DFT results

Crystal & Space group & System & Method & Remark & Formation energy [eV] \\
\hline
Zr$_2$Mo$_2$C$_3$ & R3m & neutral Zr vacancy (6-fold site), 28-atom simulation cell, with respect to the elemental phases & r²SCAN & - & 4.56 \\
Yb$_2$SnGe$_2$ & P4/mbm & neutral Ge vacancy, 30-atom simulation cell, with respect to the elemental phases & r²SCAN & - & 1.00 \\
K3TiTa2O9 & P-3m1 & neutral Ti-on-Ta antisite, 30-atom cell, from the pure elements & SevenNet-0 (machine-learned potential) & - & 2.39 \\
YC & C2/m & neutral H at an interstitial site, 24-atom supercell, C-rich conditions & GGA-PBEsol & - & -1.13 \\
Sc$_2$SiS & Cmcm & neutral native Si interstitial, 32-atom simulation cell, with respect to the elemental phases & r²SCAN & - & 4.44 \\
MgCd$_5$S$_4$Te$_2$ & P3m1 & neutral S vacancy (site 4 of 4), 36-atom simulation cell, with respect to the elemental phases & r²SCAN & - & 3.12 \\
ordered ScSe$_{0.75}$S$_{0.25}$ & Cmmm & neutral Se vacancy (site 2 of 2), 32-atom simulation cell, with respect to the elemental phases & GGA-PBEsol & - & 3.74 \\
Hf4PtGa3 & Pmm2 & neutral Ga vacancy (site 3 of 3), 32-atom cell, from the pure elements & r²SCAN & - & 2.94 \\
In7AlPAs7 & Pmm2 & neutral In vacancy (site 5 of 7), 32-atom cell, from the pure elements & vdW-DF-cx & doubtful: it includes the strain energy of another functional's geometry & 3.48 \\
Zr$_2$PdSi$_2$ & Immm & neutral Si vacancy, 35-atom simulation cell, with respect to the elemental phases & LDA & doubtful: it includes the strain energy of another functional's geometry & 3.29 \\
TaMoS$_3$Se & R3m & neutral Se vacancy, 24-atom simulation cell, with respect to the elemental phases & r²SCAN & doubtful: it includes the strain energy of another functional's geometry & 2.96 \\
Pd2Si & P4/nmm & neutral Si vacancy, 24-atom cell, Si-rich & GGA-PBEsol & - & 2.77 \\
Pd$_2$AuAgSn$_4$ & P2/m & neutral Au-on-Sn antisite (next to 1 Ag, 2 Au and 3 Pd), 32-atom simulation cell, with respect to the elemental phases & HSE06 & doubtful: it includes the strain energy of another functional's geometry & 0.98 \\
SrMg$_5$Zn$_2$ & Immm & neutral Mg vacancy (10-fold site), 24-atom simulation cell, with respect to the elemental phases & PET-MAD-S 1.6 (machine-learned potential) & - & 1.00 \\
Ca$_2$Co$_4$Ge$_3$P & P4mm & neutral Co vacancy (next to 4 Ge), 40-atom simulation cell, with respect to the elemental phases & GAM & doubtful: it includes the strain energy of another functional's geometry & 0.54 \\
Zn8SSeTe6 & Pmm2 & neutral Te interstitial, 32-atom cell, from the pure elements & MACE-MPA-0+D3(BJ) (machine-learned potential) & - & 2.03 \\